First-principles data

optB88-vdW on rev-vdW-DF2 geometries predicts that an ordered monolayer of the phosphonic acid C12H27O3P (R-PO(OH)2 → RPO3H* + H*, R = dodecyl, H* on a surface anion) on bare monoclinic HfO2(-111) (2.29 molecules per nm², 1 per cell) (remark: not checked against measurements; protons moved, so the layer isn't quite the equation's product) has a reaction energy per molecule relative to the uncoated surface and gas-phase molecules (negative = favorable) of -4.86 eV.